Simulation summary

SnPb2S3 [No. 139], uniaxially strained by +1.5% along [001]; LDA; E(ε) − E(0) 2.585 meV atom⁻¹; tension-positive uniaxial stress 2.212 GPa
Na4SiO4 [No. 2], uniaxially strained by -3% along [010]; PBE; E(ε) − E(0) 3.411 meV atom⁻¹; tension-positive uniaxial stress -2.720 GPa
Ni2PAs [No. 38], uniaxially strained by +1.5% along [010]; PET-OMat-S (machine-learned potential); E(ε) − E(0) 1.226 meV atom⁻¹; tension-positive uniaxial stress 1.912 GPa
CsCl-type LiAu [No. 221], [001], [110] shear strain component = +1.2%; PET-OMat-S (machine-learned potential); E(ε) − E(0) 0.251 meV atom⁻¹; τ_shear 0.444 GPa
WO3 [Pm-3m], -2.4% uniaxial strain along [111]; PBEsol; E(ε) − E(0) 4.788 meV atom⁻¹; tension-positive uniaxial stress -4.415 GPa
Ni7Au [No. 123], -1.5% equibiaxial strain in (001); EAM (force field); E(ε) − E(0) 3.170 meV atom⁻¹; average of the two in-plane principal stresses (tension taken as positive) -3.032 GPa
MnCoNi6 [No. 25], [010] axis strained by +2%, remaining dimensions unchanged; MEAM (force field); E(ε) − E(0) 4.014 meV atom⁻¹; tension-positive uniaxial stress 5.562 GPa
GeSi5 [Pmma], -2.4% uniaxial strain along [010], other dimensions held; GFN1-xTB (tight binding); E(ε) − E(0) 6.282 meV atom⁻¹; tension-positive uniaxial stress -3.838 GPa